Computed values

When Li3PdPu2Se6 [C2/m, no. 12] is calculated with r²SCAN, the number of electrons in occupied 4d states per Pd atom is 8.9, the palladium 4d band centre (filled states only, Fermi level at zero) is -3.25 eV, the number of electrons in occupied 6d states per Pu atom is 2.1, the number of electrons in occupied 5f states per Pu atom is 5.3, the plutonium 5f band centre (filled states only, Fermi level at zero) is -0.78 eV and the number of electrons in occupied 4p states per Se atom is 4.6.
When SrCaYBiO6 [P-1, no. 2] is calculated with r²SCAN, the number of electrons in occupied 4d states per Y atom is 1.3, the yttrium 4d band centre (filled states only, valence band top at zero) is -1.93 eV, the number of electrons in occupied 6s states per Bi atom is 1.0, the bismuth 6s band centre (filled states only, valence band top at zero) is -8.01 eV, the number of electrons in occupied 6p states per Bi atom is 1.1 and the bismuth 6p band centre (filled states only, valence band top at zero) is -3.40 eV.
When Y2MnCo3 [P63/mmc, no. 194] is calculated with r²SCAN, the number of electrons in occupied 4d states per Y atom is 2.4, the yttrium 4d band centre (filled states only, Fermi level at zero) is -2.20 eV, the number of electrons in occupied 3d states per Mn atom is 5.7, the manganese 3d band centre (filled states only, Fermi level at zero) is -2.57 eV, the number of electrons in occupied 3d states per Co atom is 7.8 and the cobalt 3d band centre (filled states only, Fermi level at zero) is -2.47 eV.
We ran r²SCAN on Li4CaB10O16(OH)4 [Pnc2, no. 30] and found that its number of electrons in occupied 1s states per H atom is 0.3, its hydrogen 1s band centre (filled states only, valence band top at zero) is -6.39 eV, its number of electrons in occupied 2p states per B atom is 1.1, its boron 2p band centre (filled states only, valence band top at zero) is -5.28 eV, its number of electrons in occupied 2p states per O atom is 5.0 and its oxygen 2p band centre (filled states only, valence band top at zero) is -3.16 eV.
When Ba2AgAu6Bi [C2/m, no. 12] is calculated with r²SCAN, the number of electrons in occupied 5p states per Ba atom is 6.0, the barium 5p band centre (filled states only, Fermi level at zero) is -14.01 eV, the number of electrons in occupied 4d states per Ag atom is 9.9, the silver 4d band centre (filled states only, Fermi level at zero) is -4.74 eV, the number of electrons in occupied 5d states per Au atom is 9.8 and the gold 5d band centre (filled states only, Fermi level at zero) is -4.34 eV.
We ran r²SCAN+rVV10 on AgNTe2 [Cmmm, no. 65] and found that its number of electrons in occupied 5p states per Te atom is 4.2 and its tellurium 5p band centre (filled states only, Fermi level at zero) is -2.66 eV.
We ran r²SCAN+rVV10 on Rb4Ac3NpTe8 [R-3m, no. 166] and found that its number of electrons in occupied 5f states per Np atom is 4.2, its neptunium 5f band centre (filled states only, valence band top at zero) is -0.52 eV, its number of electrons in occupied 5s states per Te atom is 1.7, its tellurium 5s band centre (filled states only, valence band top at zero) is -10.04 eV, its number of electrons in occupied 5p states per Te atom is 4.7 and its tellurium 5p band centre (filled states only, valence band top at zero) is -1.70 eV.
We ran r²SCAN+U on RbMn(NO2)3 [R3, no. 146] and found that its number of electrons in occupied 4p states per Rb atom is 6.0, its rubidium 4p band centre (filled states only, valence band top at zero) is -9.45 eV, its number of electrons in occupied 3d states per Mn atom is 5.2, its manganese 3d band centre (filled states only, valence band top at zero) is -2.65 eV, its number of electrons in occupied 2p states per N atom is 2.6 and its nitrogen 2p band centre (filled states only, valence band top at zero) is -6.85 eV.
We ran r²SCAN on Bi2O2(SO4) [C2/c, no. 15] and found that its number of electrons in occupied 6s states per Bi atom is 1.8, its bismuth 6s band centre (filled states only, valence band top at zero) is -8.24 eV, its number of electrons in occupied 6p states per Bi atom is 1.2, its bismuth 6p band centre (filled states only, valence band top at zero) is -3.82 eV, its number of electrons in occupied 3p states per S atom is 1.2 and its sulfur 3p band centre (filled states only, valence band top at zero) is -6.82 eV.
We ran r²SCAN on MnTi4N5 [I4/mmm, no. 139] and found that its number of electrons in occupied 3d states per Mn atom is 5.3, its manganese 3d band centre (filled states only, Fermi level at zero) is -3.62 eV, its number of electrons in occupied 3d states per Ti atom is 2.4, its titanium 3d band centre (filled states only, Fermi level at zero) is -4.15 eV, its number of electrons in occupied 2p states per N atom is 4.2 and its nitrogen 2p band centre (filled states only, Fermi level at zero) is -5.45 eV.
We ran r²SCAN+rVV10 on C6H10EuN3O11P2 [C2/c, no. 15] and found that its number of electrons in occupied 3p states per P atom is 1.3, its phosphorus 3p band centre (filled states only, valence band top at zero) is -5.25 eV, its number of electrons in occupied 2p states per O atom is 4.8, its oxygen 2p band centre (filled states only, valence band top at zero) is -3.03 eV, its number of electrons in occupied 2p states per N atom is 2.6 and its nitrogen 2p band centre (filled states only, valence band top at zero) is -5.47 eV.
We ran r²SCAN on Mg2AgGa7 [P-4m2, no. 115] and found that its number of electrons in occupied 4d states per Ag atom is 9.7, its silver 4d band centre (filled states only, Fermi level at zero) is -5.70 eV, its number of electrons in occupied 4s states per Ga atom is 1.1, its gallium 4s band centre (filled states only, Fermi level at zero) is -6.81 eV, its number of electrons in occupied 4p states per Ga atom is 2.4 and its gallium 4p band centre (filled states only, Fermi level at zero) is -3.81 eV.
When Pd2CuSn [Fm-3m] is calculated with r²SCAN, the number of electrons in occupied 5p states per Sn atom is 2.8 and the tin 5p band centre (filled states only, Fermi level at zero) is -4.08 eV.
We ran r²SCAN on LaPtGa [P63/mmc, no. 194] and found that its number of electrons in occupied 4s states per Ga atom is 1.2, its gallium 4s band centre (filled states only, Fermi level at zero) is -6.54 eV, its number of electrons in occupied 4p states per Ga atom is 2.1 and its gallium 4p band centre (filled states only, Fermi level at zero) is -2.51 eV.
When Ba2Pt6GeAs [R-3m, no. 166] is calculated with r²SCAN, the number of electrons in occupied 4p states per Ge atom is 3.0, the germanium 4p band centre (filled states only, Fermi level at zero) is -4.27 eV, the number of electrons in occupied 4s states per As atom is 1.5, the arsenic 4s band centre (filled states only, Fermi level at zero) is -12.93 eV, the number of electrons in occupied 4p states per As atom is 3.8 and the arsenic 4p band centre (filled states only, Fermi level at zero) is -5.06 eV.
When Sr4Nb2O9 [P1, no. 1] is calculated with r²SCAN, the number of electrons in occupied 4d states per Nb atom is 2.6, the niobium 4d band centre (filled states only, valence band top at zero) is -3.71 eV, the number of electrons in occupied 2p states per O atom is 5.0 and the oxygen 2p band centre (filled states only, valence band top at zero) is -2.29 eV.